Hf2O6PbSr in Fm-3m, no. 225 / PBEsol (remark: doubtful) / direction-averaged hole mass mh (harmonic mean): 1.448 m_e
CGeO4 in F-43m, no. 216 / PBEsol (remark: doubtful) / direction-averaged hole mass mh (harmonic mean): 1.875 m_e
tungsten(VI) oxide (WO3) in P1, no. 1, -2.25% biaxial strain parallel to (001) / BLYP (remark: doubtful) / direction-averaged hole mass mh (harmonic mean): 2.891 m_e
BN4ScY2 in Cm, no. 8 / LDA / direction-averaged hole mass mh (harmonic mean): 1.617 m_e
zinc-blende SiGe in F-43m, -1% uniaxial strain along [111] / GFN1-xTB (tight binding) (remark: doubtful: the gap is so narrow that the bands may be inverted) / direction-averaged hole mass mh (harmonic mean): 0.211 m_e
Al2GaInP3Sb in P1, no. 1 / r²SCAN / direction-averaged hole mass mh (harmonic mean): 0.256 m_e
BaCaO6Zr2 in Pmm2, no. 25 / PBEsol (remark: doubtful) / direction-averaged hole mass mh (harmonic mean): 1.808 m_e
MgCd2HgTe4 in Pm, -2.25% uniaxial strain along [010] / PBEsol / direction-averaged hole mass mh (harmonic mean): 0.145 m_e / E(ε) − E(0): 2.231 meV per atom / uniaxial stress (tension positive): -0.900 GPa
Br2Li4Se2Sr in P4/mmm, no. 123 / PBE / direction-averaged hole mass mh (harmonic mean): 0.859 m_e
Sc4InN5 in R-3m / r²SCAN / direction-averaged hole mass mh (harmonic mean): 0.404 m_e
AsSbSe2Te in R3m, no. 160 / PBE+D3(BJ) (remark: doubtful: the gap is so narrow that the bands may be inverted) / direction-averaged hole mass mh (harmonic mean): 0.116 m_e
InN12Sc2Y9 in C2/m, no. 12, [001] axis strained by +3%, remaining dimensions unchanged / PBE / direction-averaged hole mass mh (harmonic mean): 0.434 m_e / E(ε) − E(0): 12.38 meV per atom / uniaxial stress (tension positive): 9.435 GPa
MoSTe3W in P3m1, no. 156, uniaxial [11-20] strain of -2% / rev-vdW-DF2 (remark: doubtful) / direction-averaged hole mass mh (harmonic mean): 1.288 m_e
Ba3Ga3Si2NbO14 in P321 / LDA / direction-averaged hole mass mh (harmonic mean): 3.056 m_e
AgAlF5K in Pmmm, no. 47, under +2.25% shear between [001] and [100] / PBEsol (remark: doubtful) / direction-averaged hole mass mh (harmonic mean): 4.947 m_e
O6SnSr2Zr in I4/m, no. 87, (001) biaxial strain, ε∥ = +1.5%, ε⊥ = 0 / r²SCAN (remark: doubtful) / direction-averaged hole mass mh (harmonic mean): 2.151 m_e
In6S5Te, sheet, +1.5% uniaxial strain along the shortest lattice vector / PBEsol (remark: doubtful) / direction-averaged hole mass mh (harmonic mean): 3.117 m_e
B2NP in Amm2, no. 38 / optB88-vdW / direction-averaged hole mass mh (harmonic mean): 0.503 m_e
BeP2SY2 in P-6m2, no. 187 / revTPSS / direction-averaged hole mass mh (harmonic mean): 0.482 m_e
C2SiZr in P6_3mc, no. 186, -2% biaxial strain parallel to (0001) / optB88-vdW / direction-averaged hole mass mh (harmonic mean): 0.619 m_e / E(ε) − E(0): 11.26 meV per atom / mean in-plane stress σ∥ (positive = tensile): -6.804 GPa
CdZn2Te3 in C2221, +2.25% biaxial strain in the (100) plane / r²SCAN / direction-averaged hole mass mh (harmonic mean): 0.227 m_e / E(ε) − E(0): 4.834 meV per atom / mean in-plane stress σ∥ (positive = tensile): 1.182 GPa
Hf2KO6Sb in I-42m, no. 121 / PBEsol (remark: doubtful) / direction-averaged hole mass mh (harmonic mean): 2.241 m_e
GeTiO4 in F-43m, on the lattice of GeSiO4 / r²SCAN (remark: doubtful) / direction-averaged hole mass mh (harmonic mean): 2.334 m_e
zinc-blende InP in F-43m, +1.5% uniaxial strain along [110], other dimensions held / GLLB-SC / direction-averaged hole mass mh (harmonic mean): 0.165 m_e [experiment: unstrained InP (F-43m): hole mass 0.64 m_e (density-of-states)]